Computed values

| Crystal | Space group | Method | Calculated energy gap [eV] |
|---|---|---|---|
| Pb3RuO7 | Cmmm | DFT (r2SCAN) | 0.00 |